First-principles data

r2SCAN+rVV10 gives amorphous Zr69Hf24Al7 oxynitride with 50% N (remark: a learned potential made the glass) a mass density of 6.560 g cm⁻³, a tensile modulus of 164 GPa, an average number of nearest neighbors per cation of 5.86, an average bond length of 2.146 Å and a formation energy E<sub>f</sub> of -2.62 eV/atom. r2SCAN+rVV10 predicts that amorphous Sb34Ge29Se37 (remark: a learned potential made the glass) has a mass density of 5.299 g cm⁻³, a tensile modulus of 30.1 GPa, an average number of nearest neighbors per atom of 2.97, an average bond length of 2.617 Å and a formation energy E<sub>f</sub> of -0.0468 eV/atom. r2SCAN with HSE06's shift predicts that a-Zr<sub>0.85</sub>Hf<sub>0.15</sub>O<sub>2</sub> (remark: a learned potential made the glass) has a computed E<sub>g</sub> (Tauc) of 5.10 eV and a real part of the refractive index at 633 nm of 2.180. DFT-r2SCAN predicts that amorphous Mg60Si40 oxide (remark: a learned potential made the glass) has an energy of formation of -2.928 eV/atom. DFT-HSE06 predicts that a-Si<sub>0.36</sub>Sc<sub>0.28</sub>Al<sub>0.26</sub>Ti<sub>0.1</sub>O<sub>1.73</sub> (remark: a learned potential made the glass) has a computed energy gap including band tails of 4.73 eV. r2SCAN+rVV10 gives a-Si<sub>0.39</sub>C<sub>0.33</sub>H<sub>0.28</sub> (density 1.916 g/cm³) (remark: a learned potential made the glass) a tensile modulus of 102 GPa, an average bond length of 1.914 Å, a formation energy E<sub>f</sub> of 0.0861 eV/atom and a pressure (p) of -3.2 GPa. r2SCAN with HSE06's shift gives a-In<sub>0.56</sub>Mg<sub>0.24</sub>Si<sub>0.2</sub>O<sub>1.48</sub> (remark: a learned potential made the glass) a real part of the refractive index at 633 nm of 1.909. r2SCAN with HSE06's shift predicts that a-Zr<sub>0.52</sub>Ba<sub>0.48</sub>O<sub>1.52</sub> (remark: a learned potential made the glass) has a computed E<sub>g</sub> (Tauc) of 5.20 eV and a real part of the refractive index at 633 nm of 1.967.